DFT results

We ran PBEsol on the (11-20) face of trigonal Cs2PtC2 (P-3m1) (8.4 Å film) and found that its surface energy is 0.32 J/m2.

We ran PBE on the (11-20) face of CuPt-ordered InAlP2 (R3m) (4.0 Å film) and found that its surface energy is 0.55 J/m2.

When the (100) surface of TiWO5 (Pmn21) (9.5 Å film) is calculated with r2SCAN, the surface energy is 0.85 J/m2.

When the (110) face of magnesium oxide (10.5 Å film) is calculated with SevenNet-l3i5 (machine-learned potential), the surface energy is 2.08 J/m2. Experimentally, MgO (Fm-3m) has a mean surface energy of 1.2 J/m² (approximate experimental value).

When the (010) surface of LiC (Immm) (7.2 Å film) is calculated with PBE+D3(BJ) (remark: doubtful: it includes the strain energy of another functional's geometry), the surface energy is 1.13 J/m2.

When the (010) face of orthorhombic TiNbO4 (Cmmm) (3.4 Å film) is calculated with PBEsol (remark: doubtful: it includes the strain energy of another functional's geometry), the surface energy is 1.08 J/m2.

When the (110) face of cubic HfCu (Pm-3m) (11.3 Å film) is calculated with PBE (remark: doubtful: it includes the strain energy of another functional's geometry), the surface energy is 1.75 J/m2.

When the (11-20) face of hexagonal zirconium nitride (P6_3/mmc) (11.1 Å film) is calculated with WC (remark: doubtful: it includes the strain energy of another functional's geometry), the surface energy is 2.77 J/m2.

When the (0001) face of rhombohedral yttrium oxyfluoride (12.5 Å film) is calculated with PBEsol, the surface energy is 1.09 J/m2.

We ran SevenNet-0 (machine-learned potential) on the (001) face of tetragonal rutile vanadium dioxide (5.7 Å film) and found that its surface energy is 0.97 J/m2.

When the (010) face of orthorhombic InGa2As3 (Imm2) (12.2 Å film) is calculated with SevenNet-0+D3(BJ) (machine-learned potential), the surface energy is 0.72 J/m2.

When the (10-10) surface of NiAs-type NiBi (P63/mmc) (7.1 Å film) is calculated with PBEsol, the surface energy is 0.89 J/m2.

When the (11-20) face of trigonal Zn2PI (P3m1) (8.1 Å film) is calculated with PBEsol, the surface energy is 0.32 J/m2.

When the (100) face of orthorhombic GeTiO4 (Cmmm) (13.0 Å film) is calculated with LDA (remark: doubtful: it includes the strain energy of another functional's geometry), the surface energy is 0.86 J/m2.

We ran r2SCAN on the (110) face of orthorhombic CdHgTe2 (Pmc2_1) (11.9 Å film) and found that its surface energy is 0.17 J/m2.

We ran SCAN on the (100) surface of Ge2Si5C (I-4) (13.2 Å film) (remark: doubtful: it includes the strain energy of another functional's geometry) and found that its surface energy is 1.63 J/m2.

We ran PBEsol on the (001) surface of RuCoSi2 (P21) (9.1 Å film) and found that its surface energy is 2.10 J/m2.

We ran PBEsol+D3(BJ) on the (110) face of chalcopyrite silver aluminum telluride (8.8 Å film) (remark: doubtful: it includes the strain energy of another functional's geometry) and found that its surface energy is 0.61 J/m2.

We ran PET-OMAD-S (machine-learned potential) on the (100) face of face-centered tetragonal indium (13.4 Å film) (remark: doubtful) and found that its surface energy is 0.49 J/m2. In experiments on In (I4/mmm), the mean surface energy is 0.63 J/m² (generally measured just below the melting point).

When the (010) surface of Li2Au3Sn (C2/m) (6.3 Å film) is calculated with PBE, the surface energy is 0.62 J/m2.

We ran PBE on the (10-10) surface of hcp La (P63/mmc) (9.5 Å film) (remark: doubtful: it includes the strain energy of another functional's geometry) and found that its surface energy is 0.74 J/m2.

We ran LDA on the (001) face of monoclinic KMnS2 (C2/c) (9.7 Å film) (remark: doubtful: it includes the strain energy of another functional's geometry) and found that its surface energy is 0.81 J/m2.

We ran r2SCAN on the (10-10) face of NiAs-type titanium monosulfide (13.8 Å film) and found that its surface energy is 1.18 J/m2.

We ran r2SCAN on the (11-20) face of rhombohedral Ga2Al3As4Sb (R3m) (8.2 Å film) (remark: doubtful: it includes the strain energy of another functional's geometry) and found that its surface energy is 0.70 J/m2.

When the (11-20) surface of ScInN2 (R-3m) (9.9 Å film) is calculated with PBE, the surface energy is 1.90 J/m2.

We ran PET-OMat-S (machine-learned potential) on the (010) face of orthorhombic Fe2Ni (Immm) (6.8 Å film) and found that its surface energy is 2.40 J/m2.

We ran PBE on the (11-20) face of hexagonal W2MoN3 (P-6m2) (5.7 Å film) (remark: doubtful: it includes the strain energy of another functional's geometry) and found that its surface energy is 1.88 J/m2.

When the (010) surface of PtNiGe (Pmmn) (11.0 Å film) is calculated with r2SCAN, the surface energy is 1.64 J/m2.

When the (001) face of B1 hafnium nitride (15.9 Å film) is calculated with PBE, the surface energy is 1.47 J/m2.

We ran SevenNet-0 (machine-learned potential) on the (11-20) face of hexagonal Ni2SeS (P-6m2) (3.6 Å film) and found that its surface energy is 0.00 J/m2.

When the (100) surface of HfZrO4 (P21) (5.1 Å film) is calculated with PBE, the surface energy is 1.36 J/m2.

We ran PBE on the (11-20) face of rhombohedral PbCdTe2 (R-3m) (9.0 Å film) and found that its surface energy is 0.15 J/m2.